Simulation summary

## Pb₄GeSe₃Te₂ [Cm], lattice fixed to that of Pb₄SnSe₃Te₂
PBE results
reciprocal of the direction-averaged inverse hole effective mass: 0.206 m0

## ZnCdCa [Ima2], (001) in-plane biaxial strain of +3%
PET-OMAD-S (machine-learned potential) results
atomic volume: 23 Å^3/atom

## SnSi₅C₆ [P3m1]
PET-OMat-S (machine-learned potential) results
formation energy per atom: 0.0 eV/atom

## ZnCaGeSe₃ [P6̄]
r²SCAN results
calculated energy band gap: 0.0 eV

## TiHfPb₂O₆ [I4mm]
r²SCAN results
atomic volume: 13 Å^3/atom

## AlGaInP₃ [Cm]
PBE results
shortest bond length from Ga to its first coordination sphere: 2.384 Å
longest Ga bond length in the first coordination shell: 2.409 Å

## Zn₆Cd₂SeS₅Te₂ [Cmm2]
HSE06@PBE results
calculated energy band gap: 1.7 eV

## Pb2WMoO8 [I-4], +3% biaxial strain in the (100) plane, other dimensions held
PBE results
⟨dNN⟩: 1.937 Å
shortest bond length from W to its first coordination sphere: 1.803 Å
longest W bond length in the first coordination shell: 1.820 Å